Task: estimate the PBEsol result for In on the Sb site in AuSb in Pnma (1 of 16 replaced).
Answer: density of states within about 0.4 eV of the Fermi level 0.379 states/eV per atom

Task: estimate the HISS result for Cu on the Co site in TaCo₃ in P6₃/mmc (1 of 18 replaced) (remark: doubtful: the cells may be in different spin or electronic states, so their differences needn't come from the stated change).
Answer: density of states within about 0.4 eV of the Fermi level 0.341 states/eV per atom

Task: estimate the HISS result for Ru on the Al site in Ti₅Al₂C₃ MAX phase (1 of 8 replaced).
Answer: density of states within about 0.4 eV of the Fermi level 0.317 states/eV per atom

Q: What does HSE06 give for Zr3MoZn2 in Cmmm?
A: The density of states within about 0.4 eV of the Fermi level is 0.641 states/eV per atom, the shear modulus (Hill average) is 45.43 GPa, the Young's modulus (Hill average) is 120.8 GPa, the highest zone-centre vibration of the computed cell is 215.4 cm⁻¹, the Poisson's ratio (Hill average) is 0.330 and the longitudinal speed of sound in a polycrystal is 4.900 km/s.

Task: estimate the vdW-DF3-opt1 result for Si on the Ge site in Sc₂CoAl₄Ge₂ in I4/mmm (1 of 8 replaced).
Answer: density of states within about 0.4 eV of the Fermi level 0.316 states/eV per atom

Q: What does HSE06 give for a neutral vacant Zr site (15-fold site) in Zr₃ZnN in Cmcm (30-atom simulation cell)?
A: The density of states within about 0.4 eV of the Fermi level is 0.482 states/eV per atom.

Task: estimate the PBEsol result for a neutral vacant Ni site (site 3 of 5) in Mn₃FeNi₁₂ in Cmmm (32-atom simulation cell).
Answer: density of states within about 0.4 eV of the Fermi level 1.048 states/eV per atom, spin polarisation near the Fermi level 4.15 %, net spin moment of the cell 37.36 μB and largest spin moment on one atom 3.237 μB

Task: estimate the OFR2 result for Ti2RuZn in P4/mmm.
Answer: density of states within about 0.4 eV of the Fermi level 0.547 states/eV per atom

Task: estimate the HSE06 result for Ti₅Ru₆Sb in Immm.
Answer: density of states within about 0.4 eV of the Fermi level 0.404 states/eV per atom

Task: estimate the HSE06 result for a neutral vacant Sn site in Ag₂SnSbTe₄ in P2/m (32-atom simulation cell).
Answer: density of states within about 0.4 eV of the Fermi level 0.326 states/eV per atom

Q: What does PBEsol give for Os on the Ru site in CeRuSi₃ in I4mm (1 of 5 replaced)?
A: The density of states within about 0.4 eV of the Fermi level is 1.598 states/eV per atom.

Q: What does r2SCAN give for Na on the Ti site in B11 TiAg in P4/nmm (1 of 16 replaced)?
A: The density of states within about 0.4 eV of the Fermi level is 0.570 states/eV per atom.

Task: estimate the mTASK result for Ni₆InSn in P6̄m2.
Answer: density of states within about 0.4 eV of the Fermi level 0.942 states/eV per atom

Q: What does r2SCAN give for a neutral vacant Sr site (15-fold site) in Sr₃PtSn₃ in P1̄ (28-atom simulation cell)?
A: The density of states within about 0.4 eV of the Fermi level is 0.435 states/eV per atom.

Q: What does PBEsol give for Ti₂Ta₂Pt₄Al₃Cu₅ in Fmm2?
A: The density of states within about 0.4 eV of the Fermi level is 0.540 states/eV per atom.

Task: estimate the GAM result for Cu on the Pd site in LaPd₂Ge in Pnma (1 of 16 replaced).
Answer: density of states within about 0.4 eV of the Fermi level 0.511 states/eV per atom

Task: estimate the r2SCAN result for NbNi₉Si₂ in P4/mmm.
Answer: density of states within about 0.4 eV of the Fermi level 0.503 states/eV per atom

Task: estimate the r2SCAN+SOC result for I on the S site (site 1 of 2) in Y₄CS₃ in I4/mmm (1 of 12 replaced).
Answer: density of states within about 0.4 eV of the Fermi level 0.315 states/eV per atom

Q: What does PBEsol+SOC give for gamma-GdH₃?
A: The density of states within about 0.4 eV of the Fermi level is 0.030 states/eV per atom, the largest spin moment on one atom is 6.761 μB and the largest orbital moment on one atom, in size is 0.013 μB.

Q: What does PBEsol give for a neutral vacant Pt site in MgScPtCu in F4̄3m (32-atom simulation cell)?
A: The density of states within about 0.4 eV of the Fermi level is 0.582 states/eV per atom.

Q: What does r2SCAN+D3(BJ)-ATM give for BaCuSi in P2₁3?
A: The density of states within about 0.4 eV of the Fermi level is 0.535 states/eV per atom.

Task: estimate the TASK result for S substituting for Se (next to 1 Mo and 2 Ti) in TiMo3Se3Te5 in P1 (1 in 6).
Answer: density of states within about 0.4 eV of the Fermi level 0.382 states/eV per atom

Q: What does PBEsol give for Hf₃Zr₄CN₆ in P1?
A: The density of states within about 0.4 eV of the Fermi level is 0.289 states/eV per atom.

Task: estimate the LDA result for a neutral vacant Cu site in AuCu₂Zn in P4/mmm (32-atom simulation cell).
Answer: density of states within about 0.4 eV of the Fermi level 0.291 states/eV per atom